Simulation summary

Compound  Space group  System  Theory  Remark  Result
Cd1 Pd3  R-3m  -  HSE12  -  calculated band gap E_g 0.0 eV
Pt1 S3 Se3 Sn2  P3m1  -  rVV10  -  bulk modulus 41 GPa
Ag1 Cu1 S6 Sc2 Sn2  Cm  -  r2SCAN  doubtful: the cell and its end members may not have kept one structure  ΔH_mix relative to ScCuSnS3 (Cmc21) and ScAgSnS3 (Cmc21) 17.89 meV/atom
TiTa3Si2  Fmm2  +1.5% biaxial strain in the (001) plane, other dimensions held  PBEsol+DMFT  -  highest long-lived on-site d-electron moment in the paramagnetic (PM) phase 0.124 μ_B; maximum short-time (τ = 0) d-shell moment 1.609 μ_B; m*/m_band 1.046
Co2 Mo1 Ta1 Ti2  Fmm2  -  GAM  -  D(E) averaged from about 0.2 eV below to about 0.2 eV above E_F 1.134 states/eV per atom
Rb3WO3F3  R3  -  r2SCAN  -  volume 19 Å³/atom
Pt3Cu2  R-3m  at 8 GPa  HISS  -  volume 13 Å³/atom
Ta3V2  Fmmm  -  r2SCAN  -  calculated band gap E_g 0.0 eV